- Mg2Bi (I4/mmm, no. 139): r2SCAN formation energy from the elements -0.01 eV per atom
- InAlGa2O6 (R3): r2SCAN (remark: doubtful: it includes the strain energy of another functional's geometry) formation energy from the elements -2.32 eV per atom
- Ta2CN (P-6m2, no. 187), ε_[0001] = +2.4%, uniaxial: PBEsol DOS near EF (about ±0.2 eV) 0.541 states/eV per atom, average vF 3.773 10⁵ m/s
- ordered Ga0.5Al0.5Sb (Cm, no. 8): PET-MAD-S 1.6 (machine-learned potential) formation energy from the elements -0.24 eV per atom
- SnWO5 (Pmc21, no. 26), ε_biax = +1.6% in the (100) plane: PBE maximum first-shell bond length around tungsten 1.888 angstrom, strain perpendicular to the (100) plane 0.008 %
- Ca2ZrNbO6 (I4/m, no. 87): SevenNet-l3i5 (machine-learned potential) (remark: without LO-TO splitting) highest Γ-point phonon frequency 726 1/cm
- NiAl5 (C2/m, no. 12): LAK calculated bandgap 0.00 eV
- ZnWO4 (zinc tungsten oxide) (P2/c, no. 13), ε_[100] = -1.5%, uniaxial: GLLB-SC calculated bandgap 4.67 eV
- MgS (Fm-3m), on the lattice of MgSe: PBEsol calculated bandgap 2.42 eV
- TaP (tantalum monophosphide) (Fm-3m, no. 225): MACE-MPA-0 (machine-learned potential) arithmetic mean of the Voigt and Reuss shear moduli 93.41 GPa, Young's modulus E in the Hill approximation 243.8 GPa, C11 538.4 GPa, C12 43.29 GPa, C44 41.84 GPa, Poisson's ratio νH in the Hill approximation 0.305
- MoTaW2 (Cmm2, no. 35), constrained to the TiTaW2 lattice: PBEsol mean distance to the closest neighbouring atom 2.729 angstrom, mean Mo-site bond distance (CN = 14) 2.942 angstrom
- Fe2Pt3Ni3 (P-4m2, no. 115): vdW-DF-cx cell volume per atom 12.7 Å3/atom